Calculated properties

r2SCAN meta-GGA predicts that Sb-substituted SnO$_2$ (P42/mnm, Sn-site dopant fraction x = 6.25%, N_Sb = 1.7×10²¹ cm⁻³) (periodically repeated neutral dopants, lattice constants fixed at the undoped r2SCAN values) (remark: not checked against measurements) has a difference in Fermi level depth in the conduction band (with SOC minus without, undoped host, rigid bands, equal electron count) of -0.001 eV.